Simulation summary

TiZr2S2Se4 (C2/m, No. 12) by r²SCAN+D3(BJ) -> average nearest-neighbor distance around Zr (CN = 6) 2.616 Å
MoZr3S4Se2Te2 (P1, No. 1) by r²SCAN+D3(BJ) -> average nearest-neighbor distance around Zr (CN = 6) 2.678 Å
TiZrS4 (Imma, No. 74) by r2SCAN -> average nearest-neighbor distance around Zr (CN = 6) 2.557 Å
Zr2N2O (C2/m) by HSE06 -> average nearest-neighbor distance around Zr (CN = 6) 2.252 Å
HfZrSn2S8 (Cm) by r²SCAN+D3(BJ) -> average nearest-neighbor distance around Zr (CN = 6) 2.562 Å, average nearest-neighbor distance around Hf (CN = 6) 2.543 Å